Calculated properties

Compound	Space group	Case	Functional	Remark	Result
Ag2HgSiTeSe3	Pmn21	-	DFT-LDA	doubtful: it includes the strain energy of another functional's geometry	excess enthalpy over a mechanical mixture of Pmn21 Ag2HgSiTe4 and Pmn21 Ag2HgSiSe4 12.47 meV atom⁻¹
trigonal AgGaPH	P3m1	-	DFT-LDA	-	lowest zone-centre optic mode frequency (negative when imaginary) -46.51 1/cm
tetragonal Ba2BeN2	I4/mmm	-0.75% [100] uniaxial strain	r²SCAN	doubtful	average high-frequency dielectric constant 5.757; direction-averaged n(0) 2.399
tetragonal ZrTiNi	P4/nmm	in the unit cell of ZrTiPd	HSE03	without LO-TO splitting	maximum zone-center phonon frequency (no LO-TO splitting) 264 1/cm